Calculated properties

* tetragonal BeAg2SnSe4 (No. 82): optB86b-vdW (remark: doubtful: it includes the strain energy of another functional's geometry) formation energy per atom -0.34 eV/atom
* hexagonal Hf2ZrNbN4 (No. 187): PET-MAD-S 1.6 (machine-learned potential) formation energy per atom -1.80 eV/atom
* cubic TiMoNbIr (No. 216): PBEsol formation energy per atom -0.35 eV/atom
* Cd4Hg2S3Te3 (Cm): r2SCAN formation energy per atom -0.48 eV/atom
* tetragonal Ga2AlP2Bi (No. 119): PET-OMAD-S (machine-learned potential) formation energy per atom -0.23 eV/atom
* trigonal Hf2Ru3Sn (No. 164): HSE06 formation energy per atom -0.93 eV/atom
* Cd3ZnSe4 (I-42m): PET-OMAD-S (machine-learned potential) formation energy per atom -0.59 eV/atom
* tetragonal CaAlNbIr2 (No. 119): r2SCAN formation energy per atom -0.71 eV/atom